Task: estimate the MACE-MPA-0 (machine-learned potential) result for SnInAuTe₄ (space group I4̄).
Answer: shear modulus (Hill average) 11.01 GPa, Young's modulus (Hill average) 28.69 GPa, elastic constant C11 31.66 GPa, elastic constant C12 19.29 GPa, elastic constant C13 20.52 GPa and elastic constant C33 35.45 GPa

Task: estimate the HSE12s result for MnAg₂MgO₄ (space group P2/m) (-2.25% biaxial strain in the (001) plane).
Answer: largest spin moment on one atom 3.106 μB

Task: estimate the HSE06 result for CoW₂Ta₂ (space group I4/mmm) (on the lattice of Ta2W2Ru).
Answer: net moment 0.36 μB per atom

Task: estimate the PBEsol result for Sc3RuIr2Pb3 (space group P-62m).
Answer: volume 18.9 Å³ per atom

Task: estimate the MS-B86bl result for MgCu₆Ge (space group Cmmm) (Cmmm order).
Answer: density of states within about 0.4 eV of the Fermi level 0.256 states/eV per atom

Task: estimate the PBEsol result for Ni₅Fe (space group Cmmm).
Answer: longest distance from Fe to its first shell of neighbours 2.463 Å

Task: estimate the PBEsol result for InAgNiMg (space group P4̄2m).
Answer: density of states within about 0.4 eV of the Fermi level 0.394 states/eV per atom

Q: What does LAK give for Ge₂SnS₃ (space group Pmmn) (remark: doubtful: it includes the strain energy of another functional's geometry)?
A: The energy of formation is -0.23 eV per atom.